| formula | space group | theory | remark | ΔH_mix relative to MgCo6Ge6 (P6/mmm) and MgCo6Si6 (P6/mmm) [meV/atom] |
|---|---|---|---|---|
| MgCo6Si2Ge4 | No. 187 | PBEsol | doubtful: the cell and its end members may not have kept one structure | -1.641 |